r2SCAN gives Mg$_4$Pd$_3$Pt$_2$ (space group P-3m1, No. 164) a zz component of the Pt electric-field-gradient tensor in its principal axis system of -8.19 ×10²¹ V/m² and a η$_Q$(Pt) of 0.00. r²SCAN+SOC gives Fe$_4$PtRh$_3$ (space group Pmma, No. 51) a magnetocrystalline anisotropy K of 0.55 MJ/m³, a magnetocrystalline energy of 0.094 meV per magnetic atom, an anisotropy field of 0.78 T, a hardness parameter κ of 0.46 and an upper limit of the energy product of 629 kJ/m³. r2SCAN gives InMnNb$_6$ (space group Pm-3, No. 200) a Curie point temperature of 760 K, a magnetic ordering temperature in the mean-field approximation of 869 K, a Curie-Weiss temperature θ$_{CW}$ of 869 K and a spin-wave bandwidth of 181 meV. r²SCAN+rVV10 predicts that P63/mmc InSe(0001) on Pn-3m SiC2N4(100) has a minimum distance across the interface d$_{min}$ of 2.51 angstrom. r2SCAN predicts that AuIn$_2$PdSr (space group P4/nmm, No. 129) has a zz component of the Au electric-field-gradient tensor in its principal axis system of -2.66 ×10²¹ V/m², a η$_Q$(Au) of 0.00, a magnitude of C$_Q$(Au) of 35.2 MHz and a maximum gold nuclear quadrupole resonance (NQR) frequency of 17.6 MHz. r2SCAN predicts that W2NiPt8 (space group C2/m) has a η$_Q$(Ni) of 0.41. r²SCAN+U predicts that AgMnF6 (space group P-1) has a root-mean-square displacement of Ag along one axis at 0 K of 0.041 angstrom, a root-mean-square displacement of Mn along one axis at 0 K of 0.041 angstrom and a root-mean-square displacement of F along one axis at 0 K of 0.067 angstrom. r2SCAN predicts that N$_3$PV (space group Amm2, No. 38) has a spin-wave stiffness constant D of 179 meV Å² and an exchange stiffness of 1.1 pJ/m. r2SCAN predicts that VNi4Pt (space group P21/m) has a zz component of the Pt electric-field-gradient tensor in its principal axis system of -11.5 ×10²¹ V/m² and a η$_Q$(Pt) of 0.64. G₀W₀@r²SCAN gives Ag$_2$RbS$_4$Sb (space group P3$_2$21, No. 154) (on the r2SCAN+rVV10 structure) a calculated energy band gap of 2.1 eV. r²SCAN+rVV10 predicts that Br$_2$Cl$_4$IrK$_2$ (space group I4/mmm, No. 139) has a DOS(E$_F$) (with SOC) of 0.09 per eV per atom. r²SCAN+SOC predicts that CrO$_8$Re$_2$ (space group C2/m, No. 12) has an orbital contribution to the Cr magnetic moment with spins oriented along [1 0 0.46] of -0.059 Bohr magnetons, an orbital contribution to the Re magnetic moment with spins oriented along [1 0 0.46] of -0.015 Bohr magnetons, an orbital contribution to the Cr magnetic moment with spins oriented along [−0.12 0 1] of -0.026 Bohr magnetons and an orbital contribution to the Re magnetic moment with spins oriented along [−0.12 0 1] of -0.005 Bohr magnetons. HSE06+SOC gives CaIrIn4 (space group Pmma) an intrinsic thermopower at 300 K of 2 μV K⁻¹, an intrinsic thermopower at 600 K of 3 μV K⁻¹ and an intrinsic thermopower at 900 K of 4 μV K⁻¹. r²SCAN+rVV10 shifted to the HSE06 gap gives C16H6F4N4 (space group P21/c) an Abbe number (ν$_d$) of 11. r2SCAN gives güggenite (Cu$_2$MgO$_3$) a magnon velocity (minimum) of 29 km/s. r²SCAN with HSE06 band edges gives N$_{\mathrm{S}}$ in NOS$_2$Y$_3$ (space group C2/m, No. 12) (site 4i at 0.22 0 0.15, in the growth that favours it most) a formation energy with the Fermi level at midgap of 2.04 eV. r2SCAN gives CaLi$_2$O$_6$Os (space group P2$_1$/c, No. 14) a zz component of the Os electric-field-gradient tensor in its principal axis system of 13.7 ×10²¹ V/m², a η$_Q$(Os) of 0.11, a magnitude of C$_Q$(Os) of 285 MHz and a maximum osmium nuclear quadrupole resonance (NQR) frequency of 143 MHz. r²SCAN with HSE06 band edges gives Co$_{\mathrm{Ga}}$ in Ga$_6$O$_{14}$Sr$_5$ (space group P2$_1$/c, No. 14) (site 4e at 0.1 0.73 0.74, in the growth that favours it most) a formation energy with the Fermi level at midgap of 0.53 eV. r2SCAN predicts that BFO$_3$Pb$_2$ (space group P6$_3$/m, No. 176) (at 300 K) has a median mean free path of heat carriers of 13 nm. r²SCAN+SOC predicts that Fe$_5$RhTi$_6$ (space group Cmmm, No. 65) has a μ$_{orb}$ of Rh (spins ∥ b) of 0.012 Bohr magnetons and a Rh orbital moment for magnetization along the a axis of 0.012 Bohr magnetons. r2SCAN predicts that Zr3Mn2Ag (space group P4/mmm) has a Curie point temperature of 963 K, a magnetic ordering temperature in the mean-field approximation of 1250 K, a Curie-Weiss temperature θ$_{CW}$ of 1250 K, a spin-wave bandwidth of 367 meV, a spin-wave stiffness constant D of 738 meV Å² and an exchange stiffness of 12 pJ/m. r2SCAN predicts that Ir$_4$Pt$_5$Rh$_4$ (space group I4/m, No. 87) has a η$_Q$(Rh) of 0.16, a zz component of the Ir electric-field-gradient tensor in its principal axis system of -0.97 ×10²¹ V/m², a η$_Q$(Ir) of 0.53, a magnitude of C$_Q$(Ir) of 19.1 MHz and a maximum iridium nuclear quadrupole resonance (NQR) frequency of 10.0 MHz. r²SCAN+rVV10 gives AuF$_6$Sn (space group P-1, No. 2) a zz component of the Au electric-field-gradient tensor in its principal axis system of -27.3 ×10²¹ V/m², a η$_Q$(Au) of 0.04, a magnitude of C$_Q$(Au) of 361 MHz and a maximum gold nuclear quadrupole resonance (NQR) frequency of 181 MHz. r2SCAN predicts that AuNi$_9$Ta$_2$ (space group P4/mmm, No. 123) has a magnitude of C$_Q$(Au) of 25.0 MHz and a maximum gold nuclear quadrupole resonance (NQR) frequency of 12.5 MHz.